Calculated properties

Task: estimate the BEEF-vdW on rev-vdW-DF2 geometries result for an ordered monolayer of the carboxylic acid C19H38O2 (R-COOH → RCOO* + H*, R = octadecyl, H* on a surface anion) on adsorbate-free monoclinic HfO2(001) surface (2-molecule cell, 2.53 molecules/nm²) (remark: this kind of calculation missed its lab check; such changes were mostly too negative; includes a rearrangement of the surface).
Answer: Φ_coated − Φ_uncoated (step in E_vac at zero band bending) -1.50 eV